Li2BiAsF12 (P-1), -0.5% uniaxial strain along [001] by SevenNet-l3i5 (machine-learned potential) -> E_strain 0.028 meV/atom, tension-positive uniaxial stress -0.125 GPa
BaSrCoNiO5 (Pmmm), biaxially strained by -1.5% in the (100) plane by SevenNet-l3i5 (machine-learned potential) -> E_strain 3.429 meV/atom, ⟨σ∥⟩ (tension positive) -2.793 GPa
Zr2TlC (P63/mmc), -3% biaxial strain in the (11-20) plane by PET-OMAD-S (machine-learned potential) -> E_strain 26.55 meV/atom, ⟨σ∥⟩ (tension positive) -8.136 GPa
NaMgNdHg (F-43m), uniaxial [001] strain of +2% by SevenNet-l3i5 (machine-learned potential) (remark: not the ground state) -> E_strain -0.004 meV/atom, tension-positive uniaxial stress -0.008 GPa
LuIn2Ga (P4/mmm), +0.8% uniaxial strain along [100] by DFT (PBEsol) (remark: doubtful) -> E_strain 0.181 meV/atom
Cd4Hg2SeTe5 (P3m1), -2.4% biaxial strain in the (0001) plane by Stillinger-Weber (force field) -> E_strain 9.841 meV/atom, ⟨σ∥⟩ (tension positive) -2.012 GPa
rutile TiO2, biaxially strained by +1.5% in the (001) plane by Buckingham (force field) -> E_strain 6.232 meV/atom, ⟨σ∥⟩ (tension positive) 6.433 GPa
WMoS2Se2 (P-6m2), ε_biax = +1% in the (0001) plane, all other strains zero by PBEsol+D3(BJ)-ATM -> E_strain 3.114 meV/atom, ⟨σ∥⟩ (tension positive) 2.767 GPa
WSe3 (P-421m), +1.6% biaxial strain in the (001) plane by GFN1-xTB (tight binding) (remark: doubtful: it relaxed to a cell whose proportions differ from the given one's by over 8%) -> E_strain 0.843 meV/atom, ⟨σ∥⟩ (tension positive) 0.260 GPa
ScIn2AlO6 (R3), +3% uniaxial strain along [1-100], other dimensions held by DFT (PBEsol) -> E_strain 9.392 meV/atom, tension-positive uniaxial stress 9.155 GPa
ScBa2BiO6 (P4/mmm), biaxially strained by +4.5% in the (001) plane by PET-OMat-S (machine-learned potential) -> E_strain 45.16 meV/atom, ⟨σ∥⟩ (tension positive) 9.392 GPa
HfPt2SSe5, freestanding sheet, uniaxial strain of +2% parallel to the shortest primitive vector, no Poisson relaxation by MACE-MPA-0 (machine-learned potential) -> E_strain 3.187 meV/atom, uniaxial stress (tension positive) 1.334 N/m
W2MoSi6 (C222), ε_biax = +2% in the (001) plane, all other strains zero by PET-OMat-S (machine-learned potential) -> E_strain 14.55 meV/atom, ⟨σ∥⟩ (tension positive) 8.110 GPa
ZnSnO3 (R3c), uniaxial [0001] strain of +0.75% by DFT (PBE) -> E_strain 0.312 meV/atom, tension-positive uniaxial stress 1.351 GPa
zinc-blende InSb (F-43m), -2% uniaxial strain along [001] by PET-OMat-S (machine-learned potential) -> E_strain 1.091 meV/atom, tension-positive uniaxial stress -0.490 GPa
S (P3_221), biaxially strained by -0.75% in the (0001) plane by PET-OMAD-S+D3(BJ) (machine-learned potential) -> E_strain 0.304 meV/atom, ⟨σ∥⟩ (tension positive) -0.289 GPa
CsCl-type HfOs, biaxially strained by -1% in the (111) plane by MACE-MPA-0 (machine-learned potential) -> E_strain 4.626 meV/atom, ⟨σ∥⟩ (tension positive) -4.344 GPa
YSc5N6 (Pmmm), +1.6% biaxial strain in the (001) plane by DFT (PBEsol) -> E_strain 8.021 meV/atom, ⟨σ∥⟩ (tension positive) 6.920 GPa
ZrMoMn2Ru4 (R-3m), biaxially strained by +1.5% in the (0001) plane by PET-OMat-S (machine-learned potential) -> E_strain 7.622 meV/atom, ⟨σ∥⟩ (tension positive) 5.327 GPa
NaAg3Li4S4 (P-43m), biaxially strained by -1% in the (001) plane by DFT (PBE) -> E_strain 0.998 meV/atom, ⟨σ∥⟩ (tension positive) -0.779 GPa
Ba2ZrTiO6 (Fm-3m), uniaxial [110] strain of +1.5% by PET-OMat-S+D3(BJ) (machine-learned potential) -> E_strain 2.375 meV/atom, tension-positive uniaxial stress 3.644 GPa
WN (P63mc), +1.5% biaxial strain in the (0001) plane by PET-OMAD-S (machine-learned potential) -> E_strain 5.114 meV/atom, ⟨σ∥⟩ (tension positive) 4.564 GPa
CuGaW2O8 (P2), biaxially strained by -1.5% in the (001) plane by MACE-MPA-0 (machine-learned potential) -> E_strain 3.432 meV/atom, ⟨σ∥⟩ (tension positive) -3.242 GPa
NbSiC2 (P3m1), ε_biax = -2.4% in the (0001) plane, all other strains zero by PET-OMat-S (machine-learned potential) -> E_strain 19.61 meV/atom, ⟨σ∥⟩ (tension positive) -10.91 GPa